{"formula": "W2C", "sg": "No. 162", "case": "Ru_C defect, most favorable crystallographically distinct site, rich conditions limited only by the pure elements or spontaneous vacancies, no other intermetallics or compounds included", "xc": "PBEsol on r2SCAN geometries", "remark": "not checked against measurements", "solution energy (W-rich, Ru from bulk Ru) [eV]": 4.58, "solution energy (C-rich, Ru from bulk Ru) [eV]": 4.79}
{"formula": "LiBr⁺ + LiBr + 2e⁻ product channel of electron collisions with (LiBr)2 in the gas phase", "xc": "r2SCAN-D4//ωB97X-D3(BJ)", "remark": "not checked against measurements", "thermochemical threshold energy at 0 K [eV]": 11.05}
{"formula": "a-In–Ga–Zn–O with cation ratio In:Ga:Zn = 1:2:1", "case": "In atom (bonded to 6 O; 3.54 Å from the defect) at interstitial H (charge +1; as a hydroxyl; nearest metals Ga at 2.5 Å, Ga at 2.5 Å, In at 2.6 Å, Ga at 2.9 Å and Ga at 3.3 Å)", "xc": "LAK on r2SCAN geometries", "remark": "such values missed their lab check, which had only other elements; a learned potential made the glass", "quadrupole coupling C_Q of ¹¹⁵In [MHz]": 185}
{"formula": "electron-attachment-induced cleavage of vapor-phase CF3OCHF2 into neutral CF3OCHF and the atomic fluorine anion", "case": "parent molecule: difluoromethyl trifluoromethyl ether", "xc": "r2SCAN-D4//ωB97X-D3(BJ)", "remark": "not checked against measurements", "thermochemical threshold energy at 0 K [eV]": 1.83}
{"formula": "F-43m SiGe host with bismuth incorporated at 1.56% of the germanium lattice positions (3.7×10²⁰ cm⁻³)", "case": "ordered alloy, periodic dopants in charge state q = 0, undoped lattice parameters from r2SCAN, w/o SOC", "xc": "DFT-r2SCAN", "remark": "not checked against measurements", "Fermi level above the conduction band edge (undoped host with as many electrons in rigid bands) [eV]": 0.150, "density of states at the Fermi level (undoped host with as many electrons in rigid bands) [per eV per cm³]": 3.7e+21}
{"formula": "reactant complex for gas-phase abstraction from MoI4 by SiH3 to give MoI3 and SiH3I", "case": "S = 3/2", "xc": "PBE0-D3(BJ)//ωB97X-D3(BJ)", "remark": "not checked against measurements", "enthalpy at 298 K relative to the separated reactants [kJ/mol]": -84.9}
{"formula": "anatase TiO2", "case": "diffusion of interstitial Si, path: the lowest for long-range travel, charge +4", "xc": "DFT-r2SCAN", "remark": "not checked against measurements", "migration barrier [eV]": 1.72, "migration volume (positive if pressure raises the barrier) [Å³]": -2.8, "slope of the migration barrier with tensile biaxial strain in the (001) plane [meV/%]": -17, "slope of the migration barrier with tensile strain under uniaxial stress along [100] (minimum over orientations) [meV/%]": -18, "slope of the migration barrier with tensile strain under uniaxial stress along [100] (maximum over orientations) [meV/%]": 4}
{"formula": "Y2B3C2", "sg": "No. 65", "case": "r²SCAN meta-GGA geometry, axes labelled b, c, a from longest to shortest", "xc": "r2SCAN with spin–orbit coupling", "ballistic conductance per area (across the (001) plane) [×10¹⁵ S/m²]": 0.461, "ballistic conductance per area (across the (100) plane) [×10¹⁵ S/m²]": 0.504, "ballistic conductance per area (across the (010) plane) [×10¹⁵ S/m²]": 0.646, "ballistic conductance per area (across the (110) plane) [×10¹⁵ S/m²]": 0.515, "ballistic conductance per area (across the (101) plane) [×10¹⁵ S/m²]": 0.493, "ballistic conductance per area (across the (011) plane) [×10¹⁵ S/m²]": 0.478}
{"formula": "HCl adsorbed on fluorinated monoclinic HfO2(-111), with 18.3 F per nm²", "case": "coverage 0.76 per nm², intact", "xc": "rev-vdW-DF2//r2SCAN+rVV10", "remark": "not checked against measurements; the surface is metastable, as it has a lower form; a bond of the surface opens", "adsorption energy (negative if bound) [eV]": -0.28}
{"formula": "Si0.5Ge0.5(100)-(2×1), with one H on each dimer atom", "case": "PCl3 adsorbed, 1.22 nm² cell, gas at 10 Pa", "xc": "transition-state theory on r2SCAN+rVV10", "remark": "not checked against measurements; one random arrangement of the alloy", "log10 of the equilibrium fractional coverage by the intact molecule, ignoring reactions (250 °C)": -9.4}
{"formula": "clean Rh(111) surface", "case": "surface Rh atom (bonded to 9 Rh, and to 2 C of the adsorbate; 0.1 Å above the adsorbate-free surface's top heavy atom; one of 2 alike) beside intact adsorbed pyridine, coverage = 1.01/nm2", "xc": "r2SCAN ΔSCF on r2SCAN+rVV10 geometries", "remark": "its lab check passed, but had no case like this", "core-level Rh 3d5/2 binding energy (from the Fermi level, calibrated to one measured line) [eV]": 307.12, "core-level Rh 3d5/2 binding-energy shift (relative to the substrate's own line) [eV]": -0.10, "initial-state part of the Rh 3d5/2 shift (relative to the substrate's own line) [eV]": -0.36, "final-state (screening) part of the Rh 3d5/2 shift (relative to the substrate's own line) [eV]": 0.26}
{"formula": "isolated neutral Br–Ta atom pair", "case": "lowest state found, referenced to the free atoms", "xc": "scalar-relativistic ωB97M-V", "remark": "not checked against measurements; lacks spin-orbit coupling, which matters here", "interaction energy (1.8 Å apart) [eV]": 2.732, "interaction energy (2 Å apart) [eV]": -1.618, "interaction energy (2.2 Å apart) [eV]": -3.205}
{"formula": "pristine TiN(100) surface", "case": "reaction Hf(NEtMe)4 → Hf(NEtMe)3* + NEtMe* (dissociative adsorption), 1.16 nm² slab cell", "xc": "r2SCAN+rVV10", "remark": "not checked against measurements", "reaction energy (from the separated reactants to the product) [eV]": -2.41, "reaction energy (from the separated reactants to the product, at the best site found) [eV]": -2.64}
{"formula": "gas-phase dissociative electron attachment e⁻ + Al(OMe)3 → Al(OMe)2⁻ + OCH3", "xc": "r2SCAN-D4//ωB97X-D3(BJ)", "remark": "not checked against measurements", "thermochemical threshold energy at 0 K [eV]": 3.25}
{"formula": "*AlClF → *AlCl + *F on the Al/Co-terminated CoAl(110) facet", "xc": "harmonic transition-state theory on rev-vdW-DF2", "remark": "this method missed its lab check on barriers", "log10 of the forward rate constant in s⁻¹ (200 °C)": 5.7, "log10 of the forward rate constant in s⁻¹ (300 °C)": 6.9, "log10 of the forward rate constant in s⁻¹ (400 °C)": 7.8, "log10 of the backward rate constant in s⁻¹ (300 °C, per site at unit coverages)": 11.7}
{"formula": "gas-phase reaction Si2H6 → SiH2 + SiH4", "xc": "ωB97M-V//PBE0-D3(BJ)", "reaction enthalpy at 298 K [kJ/mol]": 217.2, "Gibbs energy of reaction at 298 K and 1 bar [kJ/mol]": 176, "Gibbs energy of reaction at 500 K and 1 bar [kJ/mol]": 148, "Gibbs energy of reaction at 700 K and 1 bar [kJ/mol]": 121}
{"formula": "HNMe2 adsorbed on diamond(100)-(2×1), with one H on each dimer atom", "case": "associative (non-dissociative) adsorption at 0.99 nm⁻²", "xc": "r2SCAN+rVV10", "shortest nonbonded distance from adsorbate H to surface H [Å]": 2.33}
{"formula": "Pbcn ZrO2 (100) slab in vacuum (6 cation layers)", "case": "indices referred to a 5.0 × 5.6 × 5.2 Å cell, in-plane lattice parameters optimized, as-cut areas used, clean surfaces", "xc": "r2SCAN+rVV10", "remark": "not checked against measurements; the Pbcn crystal isn't quite a minimum; the film left that phase as it relaxed, and what it became depends on the search", "excess energy per surface area (mean of both faces, relative to the crystal) [J/m²]": 1.645, "energy relative to the bulk monoclinic (P21/c) phase [meV per cation]": 640.5, "magnitude of the difference between its faces' vacuum levels [eV]": 0.26}
{"formula": "α-Al2O3", "sg": "R-3c", "case": "Cl on O's site next to interstitial O, charge +1, C1 symmetry, local vibrational mode: the only one, mainly a stretch of O-O", "xc": "HSE06 at r2SCAN's lattice", "remark": "its lab check passed, but had no case like this; the structure may be metastable in r2SCAN", "harmonic wavenumber [cm-1]": 1237}
{"formula": "reaction MoCp(CO)2(NO)* → MoCp(CO)2* + NO* on Mo(110) precovered with 11.4 H per nm²", "case": "simulation cell of 1.75 nm² in the surface plane", "xc": "r2SCAN+rVV10//rev-vdW-DF2", "remark": "the same calculation in rev-vdW-DF2 missed its lab check on clean surfaces' barriers; only an estimate, as no saddle converged", "energy of the transition state relative to the gas-phase reactant [eV]": -5.33, "energy of the transition state less that on the clean surface, both relative to the gas [eV]": 0.93}
{"formula": "monoclinic As2Se3", "sg": "No. 14", "case": "Mo_As defect, at the 4e position coordinated by 3 Se atoms, mean bond length 2.43 Å, optimal growth conditions for incorporation, with Mo and As chemical potentials of -1.8 and 0 eV referenced to the pure elements", "xc": "r2SCAN+rVV10 with HSE06 band edges", "remark": "a lower state may be missing; not checked against measurements", "formation energy with Fermi level in mid gap [eV]": 2.63}
{"formula": "YHg3", "sg": "No. 194", "case": "r2SCAN lattice parameters and atomic positions", "xc": "r2SCAN + Boltzmann transport with a constant relaxation time", "remark": "this method missed its lab check on Hall coefficients for a constant mean free path; the mean Hall coefficient's sign depends on the scattering that is assumed", "ordinary weak-field Hall coefficient at 295 K (negative if electron-like) (field along a) [×10⁻¹⁰ m³/C]": -1.56, "ordinary weak-field Hall coefficient at 295 K (negative if electron-like) (field along c) [×10⁻¹⁰ m³/C]": -0.141, "ordinary weak-field Hall coefficient at 295 K (negative if electron-like) (averaged over directions) [×10⁻¹⁰ m³/C]": -1.09}
{"formula": "reaction GeOF2(g) → GeOF(g) + F(g)", "xc": "PBE0-D3(BJ)//ωB97X-D3(BJ)", "remark": "not checked against measurements", "bond dissociation energy at 0 K [eV]": 4.34}
{"formula": "pseudomorphic Ni film on Ir(110)", "xc": "rev-vdW-DF2", "remark": "the same calculation in r2SCAN+rVV10 missed its lab check on wetting; two layers have merged into one denser, buckled layer", "energy per atom to add monolayer 3 from the unstrained bulk metal [eV]": 0.09}